Simulation summary

| formula | symmetry | method | remark | energy of mixing from PtO2 and SnO2 in the Pnnm structure [meV/atom] |
|---|---|---|---|---|
| SnPtO$_{4}$ | Fdd2, orthorhombic | HSE06 | doubtful: it includes the strain energy of another functional's geometry | 3.771 |